an O vacancy near the interface of amorphous HfO2 on amorphous InGa3Zn2O8, 0.7 Å into the amorphous InGa3Zn2O8 from interface 2, at a site bonded to 1 Ga + 1 Hf + 1 Zn by HSE06 (remark: one site in one model; one charge is only metastable; not converged with the cell's size; a lower structure may be missing; this method missed its lab check; includes rebonding) -> vertical charge transition level above the VBM of amorphous InGa3Zn2O8 (charge +1 → +2) 1.60 eV, E_relax after vertical transition (+1 → +2) 2.31 eV, ΔQ = (Σ m_i ΔR_i²)^½ between charge states +2 and +1 24.2 amu^½ Å